DFT results

At the transition-state theory on rev-vdW-DF2//r2SCAN+rVV10 level, the reaction C4H10N* → C4H9* + HN* at a full inhibitor layer of butylamine (bound by BuNH2 → C4H10N* + ½ H2; 6.1 per nm²) on clean W(110) surface (1.48 nm² cell) (remark: r2SCAN+rVV10 missed its lab check on layers' densities and losses; with estimated vibrations) shows a base-10 logarithm of the forward rate constant in s⁻¹ at 250 °C of 1.0.

At the transition-state theory on HSE06-D3(BJ)//r2SCAN+rVV10 level, the reaction C3H7O* → C3H6 + O* + H* at a full inhibitor layer of isopropanol (bound by iPrOH + OH* → C3H7O* + H2O; 5.0 per nm²) on amorphous HfO2 with 6.7 OH per nm² (1.19 nm² cell) (remark: r2SCAN+rVV10 missed its lab check on layers' densities and losses; a lower path may exist; one patch of a glass that a learned potential made; with estimated vibrations) shows a base-10 logarithm of the forward rate constant in s⁻¹ at 250 °C of -6.4.

At the transition-state theory on rev-vdW-DF2//r2SCAN+rVV10 level, the reaction C4H9S* → C4H8 + S* + H* at a full inhibitor layer of butanethiol (bound by BuSH + OH* → C4H9S* + H2O; 3.0 per nm²) on m-ZrO2(-111) hydroxylated with 4.5 bridging OH nm⁻² (1.33 nm² cell) (remark: r2SCAN+rVV10 missed its lab check on layers' densities and losses; with estimated vibrations) shows a base-10 logarithm of the forward rate constant in s⁻¹ at 250 °C of -7.5.

According to transition-state theory on optB88-vdW//r2SCAN+rVV10, the reaction C8H17S* → C8H16 + SH* at a full inhibitor layer of 1-octanethiol (bound by OctSH + OH* → C8H17S* + H2O; 4.5 per nm²) on amorphous Al2O3 surface bearing 7.2 OH groups per nm² (1.11 nm² cell) (remark: r2SCAN+rVV10 missed its lab check on layers' densities and losses; one patch of a glass that a learned potential made; the slab has a lower form; with estimated vibrations) has a base-10 logarithm of the forward rate constant in s⁻¹ at 250 °C of -6.4.

According to transition-state theory on ωB97M-V//r2SCAN+rVV10, the reaction C4H11O2Si* + H* → C4H10 + H2O2Si* at a full inhibitor layer of butyltrihydroxysilane (bound by Si(nBu)(OH)3 + H* → SiC4H11O2* + H2O; 2.8 per nm²) on amorphous SiO2 surface bearing 4.1 OH groups per nm² (1.45 nm² cell) (remark: r2SCAN+rVV10 missed its lab check on layers' densities and losses; a higher saddle may lie on the way; one patch of a glass that a learned potential made; the slab has a lower form; with estimated vibrations) has a base-10 logarithm of the forward rate constant in s⁻¹ at 250 °C of -11.4.

According to transition-state theory on optB88-vdW//r2SCAN+rVV10, the reaction C4H10N* → C4H8 + NH2* at a full inhibitor layer of butylamine (bound by BuNH2 → C4H10N* + ½ H2; 5.9 per nm²) on clean Mo(110) surface (1.54 nm² cell) (remark: r2SCAN+rVV10 missed its lab check on layers' densities and losses; a lower path may exist; with estimated vibrations) has a base-10 logarithm of the forward rate constant in s⁻¹ at 250 °C of -0.4.

At the transition-state theory on optB88-vdW//r2SCAN+rVV10 level, the reaction C2H5S* → C2H5* + S* at a full inhibitor layer of ethanethiol (bound by EtSH → C2H5S* + ½ H2; 6.1 per nm²) on clean Cu(111) surface (1.48 nm² cell) (remark: r2SCAN+rVV10 missed its lab check on layers' densities and losses; a higher saddle may lie on the way; a surface atom is also pulled from its site) shows a base-10 logarithm of the forward rate constant in s⁻¹ at 250 °C of 3.7.

At the transition-state theory on rev-vdW-DF2//r2SCAN+rVV10 level, the reaction C2H5O* → C2H5* + O* at a full inhibitor layer of ethanol (bound by EtOH → C2H5O* + ½ H2; 5.7 per nm²) on clean Ru(0001) surface (1.57 nm² cell) (remark: r2SCAN+rVV10 missed its lab check on layers' densities and losses; the reference surface relaxed to a lower form; with estimated vibrations) shows a base-10 logarithm of the forward rate constant in s⁻¹ at 250 °C of 0.3.

According to transition-state theory on ωB97M-V//r2SCAN+rVV10, the reaction C5H13O2Si* + H* → C3H8 + C2H6O2Si* at a full inhibitor layer of trimethoxy(propyl)silane (bound by Si(nPr)(OMe)3 + H* → SiC5H13O2* + CH4O; 1.6 per nm²) on amorphous Ta2O5 surface bearing 4.7 OH groups per nm² (1.27 nm² cell) (remark: r2SCAN+rVV10 missed its lab check on layers' densities and losses; one patch of a glass that a learned potential made; the slab has a lower form; with estimated vibrations) has a base-10 logarithm of the forward rate constant in s⁻¹ at 250 °C of -5.7.

According to transition-state theory on rev-vdW-DF2//r2SCAN+rVV10, the reaction C4H9S* → C4H8 + S* + H* at a full inhibitor layer of butanethiol (bound by BuSH + OH* → C4H9S* + H2O; 2.7 per nm²) on amorphous TiO2 with 4.1 OH per nm² (1.46 nm² cell) (remark: r2SCAN+rVV10 missed its lab check on layers' densities and losses; one patch of a glass that a learned potential made; with estimated vibrations) has a base-10 logarithm of the forward rate constant in s⁻¹ at 250 °C of -5.4.

At the transition-state theory on optB88-vdW//r2SCAN+rVV10 level, the reaction C2H3O2* + H* → CH4 + CO2* at a full inhibitor layer of acetic acid (bound by AcOH + NH2* → C2H3O2* + NH3; 4.3 per nm²) on a-Si3N4 surface bearing 4.3 NH2 groups and 4.3 NH groups per nm² (1.16 nm² cell) (remark: r2SCAN+rVV10 missed its lab check on layers' densities and losses; its edge-sharing tetrahedra may be unusually reactive; one patch of a glass that a learned potential made; the slab has a lower form; with estimated vibrations) shows a base-10 logarithm of the forward rate constant in s⁻¹ at 250 °C of -20.6.

At the transition-state theory on rev-vdW-DF2//r2SCAN+rVV10 level, the reaction C4H9S* → C4H9* + S* at a full inhibitor layer of butanethiol (bound by BuSH → C4H9S* + ½ H2; 5.6 per nm²) on clean TiN(100) (1.78 nm² cell) (remark: r2SCAN+rVV10 missed its lab check on layers' densities and losses) shows a base-10 logarithm of the forward rate constant in s⁻¹ at 250 °C of -9.6.